When the gas-phase reaction Ti(CH3CH(CH3)O)4 → TiH(CH3CH(CH3)O)3 + CH3C(CH3)O is calculated with ωB97M(2)//PBE0-D3(BJ) (remark: the same calculation in ωB97M-V missed its lab check on main-group barriers; the saddle lies below the separated products), the activation enthalpy at 298 K (one step) is 190.3 kJ/mol.
When the gas-phase reaction CH3C(O)OH + SiCl(OSiH3)3 → HCl + Si(OSiH3)3(OC(O)(CH3)) (second reactant: a molecular model of a chloride; surface modeled: silica) is calculated with PW6B95-D3(BJ)//ωB97X-D3(BJ) (remark: not checked against measurements), the activation enthalpy at 298 K relative to the separated reactants on the singlet surface is 59.9 kJ/mol.
When the gas-phase insertion TiCpCl3 + SiCl2 → Ti(SiCl3)CpCl2 is calculated with PBE0-D3(BJ)//ωB97X-D3(BJ) (remark: the same calculation in ωB97M-V missed its lab check on activation energies), the activation enthalpy at 298 K relative to the separated reactants on the singlet surface is -24.5 kJ/mol.
When the gas-phase reaction ZnEt2 + H2S → ZnEt(SH) + C2H6 is calculated with ωB97M(2)//PBE0-D3(BJ) (remark: not checked against measurements; the barrier from the reactants' complex may be much higher), the one-step activation enthalpy at 298 K relative to the separated reactants is 74.8 kJ/mol.
When the gas-phase reaction CH2CHOH → CH2CO + H2 is calculated with rev-vdW-DF2//PBE0-D3(BJ) (remark: the same calculation in ωB97M-V missed its lab check on main-group barriers), the activation enthalpy at 298 K (one step) is 312.3 kJ/mol.
We ran r²SCAN+rVV10//PBE0-D3(BJ) on the gas-phase reaction CH3C(CH2)NC(CH3)NCCH2 → CH3C(CH2)NCCH2 + CH2CNH (remark: the same calculation in ωB97M-V missed its lab check on main-group barriers) and found that its activation enthalpy at 298 K (one step) is 217.3 kJ/mol.
When the gas-phase reaction SiH3(NHiPr) → SiH3(NH2) + propene is calculated with r²SCAN-D4//PBE0-D3(BJ) (remark: not checked against measurements), the enthalpy of activation at 298 K (one step) is 282.9 kJ/mol.
When the gas-phase reaction AlH2(CH3) → AlH + CH4 is calculated with RPBE//PBE0-D3(BJ) (remark: the same calculation in ωB97M-V missed its lab check on main-group barriers), the activation enthalpy at 298 K (one step) is 267.9 kJ/mol.
When the gas-phase reaction Al(OiPr)3 → Al(OH)(OiPr)2 + propene is calculated with ωB97M(2)//PBE0-D3(BJ) (remark: not checked against measurements), the enthalpy of activation at 298 K (one step) is 259.3 kJ/mol.
We ran RPBE//PBE0-D3(BJ) on the gas-phase reaction SiH3Cl → SiHCl + H2 (remark: the same calculation in ωB97M-V missed its lab check on main-group barriers) and found that its activation enthalpy at 298 K (one step) is 230.0 kJ/mol.
We ran r²SCAN-D4//PBE0-D3(BJ) on the gas-phase reaction Pb(NEt2)2 → PbH(NEt2) + EtN=CHMe (remark: not checked against measurements) and found that its enthalpy of activation at 298 K (one step) is 99.3 kJ/mol.
When the gas-phase ligand exchange Al(C2H5)3 + Si2H6 → AlH(C2H5)2 + CH3CH2SiH2SiH3 is calculated with ωB97M-V//ωB97X-D3(BJ) (remark: not checked against measurements), the activation enthalpy at 298 K relative to the separated reactants on the singlet surface is 79.2 kJ/mol.
When the gas-phase silylation InCp + SiH4 → In(SiH3) + CpH is calculated with r²SCAN-D4//ωB97X-D3(BJ) (remark: not checked against measurements), the activation enthalpy at 298 K relative to the separated reactants on the singlet surface is 177.1 kJ/mol.
When the gas-phase reaction WCl5 + Si(OCH3)(OSiH3)3 → W(CH3O)Cl4 + SiCl(OSiH3)3 (second reactant: a molecular model of a methoxy group; surface modeled: silica) is calculated with PBE0-D3(BJ)//ωB97X-D3(BJ) (remark: not checked against measurements; strong spin-orbit coupling is left out), the doublet TS enthalpy relative to isolated reactants (T = 298 K) is 17.8 kJ/mol.
When the gas-phase reaction TiCp(OiPr)3 → TiCpH(OiPr)2 + Me2CO is calculated with PBE0-D3(BJ) (remark: not checked against measurements), the enthalpy of activation at 298 K (one step) is 202.0 kJ/mol and the activation entropy ΔS‡ at T = 298 K and p = 1 bar for a single step is -14 J/(mol K).
When the gas-phase reaction SiH2Cl2 + NH3 → SiHCl2(NH2) + H2 is calculated with PBE0-D3(BJ) (remark: not checked against measurements; the barrier from the reactants' complex may be much higher), the one-step activation enthalpy at 298 K relative to the separated reactants is 129.1 kJ/mol and the ΔS‡ (298 K, 1 bar), one step, relative to separated reactants is -143 J/(mol K).
When the gas-phase abstraction Zn(CH3)2 + OH → Zn(CH2)(CH3) + H2O is calculated with PBE0-D3(BJ)//ωB97X-D3(BJ) (remark: the same calculation in ωB97M-V missed its lab check on activation energies), the doublet TS enthalpy relative to isolated reactants (T = 298 K) is -26.9 kJ/mol.
When the gas-phase reaction FeCp2 + NH3 → FeCp(NH2) + CpH is calculated with PBE0-D3(BJ) (remark: not checked against measurements; the products need a change of spin; the barrier from the reactants' complex may be much higher), the one-step activation enthalpy at 298 K relative to the separated reactants is 210.6 kJ/mol and the ΔS‡ (298 K, 1 bar), one step, relative to separated reactants is -114 J/(mol K).
When MoO<sub>2</sub>F<sub>2</sub> + HI → MoO<sub>2</sub>FI + HF (gas-phase protonolysis) is calculated with PW6B95-D3(BJ)//ωB97X-D3(BJ) (remark: the same calculation in ωB97M-V missed its lab check on activation energies), the activation enthalpy at 298 K relative to the separated reactants on the singlet surface is 46.5 kJ/mol.
We ran CCSD(T)//PBE0-D3(BJ) on the gas-phase reaction ZnCl(OEt) → ZnHCl + MeCHO (remark: not checked against measurements) and found that its enthalpy of activation at 298 K (one step) is 140.0 kJ/mol.
When the gas-phase reaction TaH(OEt)4 → Ta(OEt)3 + EtOH is calculated with r²SCAN-D4//PBE0-D3(BJ) (remark: not checked against measurements; the saddle lies below the separated products), the enthalpy of activation at 298 K (one step) is 232.1 kJ/mol.
When the gas-phase reaction Zr(NMe2)3(OEt) → Zr(NMe2)3(OH) + C2H4 is calculated with ωB97M(2)//PBE0-D3(BJ) (remark: not checked against measurements), the enthalpy of activation at 298 K (one step) is 277.1 kJ/mol.
We ran PBE0-D3(BJ)//ωB97X-D3(BJ) on the gas-phase reaction HfI4 + cyclo[OSiH2OSiH2] → Hf(OSiH2OSiH2I)I3 (second reactant: a molecular model of a siloxane ring of two Si; surface modeled: silica) (remark: not checked against measurements) and found that its activation enthalpy at 298 K relative to the separated reactants on the singlet surface is -47.5 kJ/mol.
We ran ωB97M-V//ωB97X-D3(BJ) on gas-phase ligand exchange between CuCl and SiH<sub>2</sub>Cl<sub>2</sub> to form CuH and SiHCl<sub>3</sub> (remark: not checked against measurements) and found that its activation enthalpy at 298 K relative to the separated reactants on the singlet surface is 29.6 kJ/mol.